crystal	symmetry	system	theory	remark	result
gaseous NiCl2(cod)	-	name: dichloro(1,5-cyclooctadiene)nickel	binary-encounter-Bethe (BEB) theory on Hartree-Fock orbitals with an ωB97M-V threshold	not checked against measurements; Hartree-Fock's electronic state may differ from DFT's	peak electron-impact TICS 26.5 Å²; electron energy at the ionization cross section maximum 77 eV
silicon nitride wet-etch step in which water, aided by H₃PO₄, cleaves the Si-N bond of the model cluster Si(NHSiH₃)(NH₂)₂-NHSiH₃ in aqueous solution	-	explicit solvation by 3 further H2O, 1 mol dm⁻³ etchant, by an associative mechanism	PBE0-D3(BJ)/SMD//B3LYP-D4	this method missed its lab check; in ωB97M-V/SMD it lies below a neighboring minimum, so is no barrier from that side	G_rel of the 3rd TS (2 H transfers, T = 25 °C, separated reactants as reference) -4.8 kJ/mol; free energy of the H-transfer transition state TS4 relative to the isolated reactants at 25 °C -35.1 kJ/mol; free energy ΔG at 25 °C of transition state 5 (transfer of hydrogen) relative to the free reactants -27.0 kJ/mol
the reaction Al(N(CH3)3)* → Al* + N(CH3)3* on Al/Rh-terminated RhAl(110)	-	-	rev-vdW-DF2	this method puts whole depositions too far uphill	energy of reaction with all species adsorbed separately 0.44 eV
CoH(PF₃)₄* → Co(PF₃)₄* + H* on Co/Si-terminated CoSi(100)	-	-	harmonic transition-state theory on r²SCAN+rVV10//rev-vdW-DF2	the same calculation in rev-vdW-DF2 missed its lab check on barriers; no saddle was found on the path; the slab's lower magnetic state isn't used	log10 kf(200 °C) in s⁻¹ 9.7; log10 kf(300 °C) in s⁻¹ 10.4; log10 kf(400 °C) in s⁻¹ 10.9; log10 of the reverse reaction rate per site in s⁻¹ at unit coverages and 300 °C 9.3; log10 γ at 300 °C, γ = reaction probability per gas-surface collision -0.3
gaseous RhMeF2	-	name: difluoro(methyl)rhodium	binary-encounter-Bethe (BEB) theory on Hartree-Fock orbitals with an ωB97M-V threshold	not checked against measurements; Hartree-Fock's electronic state may differ from DFT's	total electron-impact ionization cross section at 100 eV 9.02 Å²; total electron-impact ionization cross section at 200 eV 7.98 Å²; total electron-impact ionization cross section at 500 eV 5.13 Å²; total electron-impact ionization cross section at 1000 eV 3.23 Å²
cubic PtAl	P2₁3, cubic	random distribution of platinum vacancies, 6.2 defects per 100 lattice sites, i.e. 12% of the Pt sublattice, static lattice, directionally averaged	PBEsol + Kubo-Greenwood	not checked against measurements; the host has few or slow carriers, so it may be off severalfold; spin-orbit coupling, which is left out, would probably raise it	residual resistivity ρ0 122 μΩ·cm; concentration-normalised residual resistivity of the defects 20 μΩ cm per % of sites
junction of two fcc Rh(111) electrodes with 3.6 B atoms per nm² between them	-	layers listed bottom to top, parallel close-packed rows, the two electrodes aligned	LAK + Landauer transport	the same calculation in r2SCAN missed its lab check on sharp joins of pure metals; an idealized interface	specific resistance (resistance × area) 0.132 fΩ m²; average probability of electron reflection 22.6 %; area-normalized Landauer conductance 1.715 ×10¹⁵ S/m²
surface reaction CCCC_ads → CCC_ads + C_ads over Ru(10-15)	-	-	rev-vdW-DF2	this method missed its lab check	energy barrier for the surface reaction from the adsorbed initial state 1.07 eV
electron-induced heterolysis GeCl₂(OH) → GeCl₂⁺ + OH⁻ in the gas phase	-	-	PBE0-D3(BJ)//ωB97X-D3(BJ)	not checked against measurements	thermochemical threshold at 0 K 10.64 eV
amorphous phase of In-Ga-Zn-O with 3:2:1 cation stoichiometry	-	O atom (bonded to 1 In and 2 Ga; to 2 Ga without the defect; 3.72 Å from the defect) at an O vacancy (charge +2; the missing O was bonded to 2 In, 1 Ga and 1 Zn; nearest metals Zn at 2.5 Å, In at 2.8 Å, Ga at 2.8 Å, In at 3.3 Å and In at 3.5 Å)	r2SCAN meta-GGA	not checked against measurements; a learned potential made the glass; includes a lasting rearrangement of the glass; without the cell's charged background, about 0.2 eV higher per unit of positive charge; with the core hole its sign may differ	initial-state O 1s core-level binding energy shift relative to the O average in the defect-free film 0.20 eV; O 1s BE shift (initial state only, same atom, defective minus pristine) 0.21 eV
the reaction SiH4* → SiH3* + H* on Si-terminated C54-TiSi2(111) precovered with 4.4 CH3CH(CH3)O per nm²	-	1.36 nm² cell	RPBE//rev-vdW-DF2	the surface itself rearranges; the layer rearranges into a lower form than its reference; an adsorbed state may be short-lived; it may split as it lands; the layer has a lower arrangement that the search missed; counts from the reactant's rearranged layer; the top may be too high, as its layer is in a higher form than the reactant's; the search may have missed a lower arrangement of the layer	energy barrier for the surface reaction from the adsorbed initial state 1.51 eV
Pt substituting for one Si atom at a depth of 4.4 Å in Si-terminated tetragonal WSi₂(112)	-	-	rev-vdW-DF2	this method missed its lab check on pure metals	reaction energy ΔE for host + Pt(s) → Pt-substituted host + Si(s) 1.87 eV
Ti-substituted Pca2₁ ZrO₂, 6.25% of cation sites	-	ε = -1% (biaxial), (111) film, Zr₃₀Ti₂O₆₄ SQS supercell, uniform P reversal, spacer and polar layers trading places	DFT-LDA	the same calculation in r2SCAN+rVV10 missed its lab check; real films switch at far lower fields	intrinsic coercive field from max. dE/dP along the path, forward switching 10.5 MV/cm; intrinsic coercive field from max. dE/dP along the path, backward switching 10.5 MV/cm
Al-terminated θ-CuAl₂(001) surface with one Al atom at 2.3 Å depth replaced by Zr	-	-	RPBE on rescaled rev-vdW-DF2 geometries	the same calculation in rev-vdW-DF2 missed its lab check on pure metals	reaction energy ΔE for host + Zr(s) → Zr-substituted host + Al(s) -0.27 eV; segregation energy relative to the equivalent site 4.7 Å below the surface (negative if this site is favored) 0.25 eV
gaseous MoCl2Br3⁺	-	singlet, cation of: tribromodichloromolybdenum	ωB97X-D3(BJ)	a ground state's spin is unsure	Hirshfeld charge q(Mo) 0.69 e; net charge on each Cl atom from Hirshfeld population analysis 0.00 e; Hirshfeld q_min(Br) 0.07 e; maximum Hirshfeld atomic charge q_max(Br) 0.18 e
adsorbed rhodium cluster of 5 atoms on clean TaC(100)	-	non-reacted adsorption configuration	DFT (PBEsol)	the same calculation in r2SCAN+rVV10 missed its lab check; a larger cell may hold a lower, longer shape	energy of the heaped or upright form less the flat-lying form 0.18 eV
SH⁺ + Al + 2e⁻ fragmentation channel of gas-phase Al(SH) under electron ionization	-	-	B2GP-PLYP-D3(BJ)//ωB97X-D3(BJ)	not checked against measurements	thermochemical threshold at 0 K 14.15 eV
hydroxylated monoclinic HfO₂(001) surface (7.6 bridging OH/nm²)	-	C atom (in C6H17HfN2O; bonded to 3 H and N; one of 2 alike) of the adsorbed product of the step O-Hf(NEtMe)3* + H2O → O-Hf(NEtMe)2(OH)* + HNEtMe (earlier: Hf(NEtMe)4 binds at O-H and loses NEtMe as HNEtMe), coverage 0.95 × 10¹⁴ cm⁻²	r²SCAN ΔSCF on r²SCAN+rVV10 geometries	not checked against measurements; the product may have lower forms	EB(C 1s) − EB(C 1s of C bonded to 3 H and one N in gaseous TEMAH) -0.46 eV; ΔBE_initial-state(C 1s) vs. C bonded to 3 H and N in Hf(NEtMe)4(g) 0.22 eV; ΔBE_final-state(C 1s) relative to C bonded to 3 H and N in TEMAHf(g) -0.68 eV
amorphous phase of In-Ga-Zn-O with 5:1:3 cation stoichiometry	-	In atom (bonded to 6 O; 3.87 Å from the defect) at interstitial H (charge -1; as a hydroxyl; nearest metals Zn at 2.4 Å, Zn at 2.4 Å, In at 2.7 Å, In at 2.7 Å and Ga at 2.7 Å)	LAK on r²SCAN geometries	such values missed their lab check, which had only other elements; a learned potential made the glass; it may ionize in a larger cell; metals trap two of the electrons, and in HSE06 such forms are almost never as stable as charge +1; the sign means little, as η is near 1	C_Q(¹¹⁵In) -94 MHz
gaseous Zr(OiPr)	-	name: isopropoxozirconium	r²SCAN-D4//ωB97X-D3(BJ)	-	ΔEel(doublet → quartet) 0.08 eV
4H-silicon carbide	-	hydrogen interstitial defect, 4H phase, 1 × 10^20 cm^-3 of defects with charge -1, ignoring phonon scattering by free carriers	PBEsol (partly with r²SCAN force constants) + T-matrix and Boltzmann transport	the same calculation in r2SCAN missed its lab check on dopants that give free carriers; the defect's scattering is probably a little low	mean phonon relaxation rate due to defect scattering at 2 THz 0.13 ns⁻¹; mean phonon relaxation rate due to defect scattering at 3 THz 0.72 ns⁻¹; mean phonon relaxation rate due to defect scattering at 4 THz 2.7 ns⁻¹; mean phonon relaxation rate due to defect scattering at 6 THz 47 ns⁻¹; mean phonon relaxation rate due to defect scattering at 8 THz 110 ns⁻¹; mean phonon relaxation rate due to defect scattering at 12 THz 32 ns⁻¹
the gas-phase reaction BiH2 → BiH + H	-	-	a collision-limit estimate on ωB97M-V//PBE0-D3(BJ)	not checked against measurements; spin-orbit coupling is treated only roughly	upper-limit estimate of log10(k∞ / s⁻¹) at T = 200 °C -7.5; upper-limit estimate of log10(k∞ / s⁻¹) at T = 300 °C -3.6; upper-limit estimate of log10(k∞ / s⁻¹) at T = 400 °C -0.8
an isolated pair of neutral Zr and I atoms	-	lowest electronic state found, head-on collision, by centre-of-mass energy	scalar-relativistic Hartree-Fock	not checked against measurements	r_min(E = 1 eV) 2.166 angstrom; r_min(E = 3 eV) 2.069 angstrom; r_min(E = 10 eV) 1.866 angstrom; r_min(E = 30 eV) 1.602 angstrom; r_min(E = 100 eV) 1.269 angstrom; r_min(E = 300 eV) 0.972 angstrom
amorphous indium zinc oxide with an atomic In:Zn ratio of 1:3	-	In atom (bonded to 6 O at 2.10 to 2.31 Å), defect-free, melt-quenched sample 2	r2SCAN meta-GGA	such values missed their lab check, which had only other elements; a learned potential made the glass	C_Q(¹¹⁵In) 157 MHz; electric field gradient asymmetry parameter 0.86